Calculated properties

With r²SCAN+U, we obtain for Rb3U2PuO9 in P3m1 a sizes of spin moments (with spin-orbit coupling, Pu) of 3.37 μB.